First-principles data

We ran PET-OMat-S (machine-learned potential) on As1 Nb4 P3 (No. 5) and found that its bulk modulus is 178 GPa.
When ZrWSi (P-62m) is calculated with MACE-MPA-0 (machine-learned potential), the volume is 16.7 Å³ per atom.
When NaAsNCl (R3m) is calculated with r2SCAN, the calculated smallest direct gap is 2.046 eV.
We ran optB88-vdW on MgHgI4 (P-4m2) (-0.75% biaxial strain in the (001) plane) and found that its energy relative to the unstrained cell is 0.339 meV/atom and its mean in-plane stress, positive in tension is -0.156 GPa.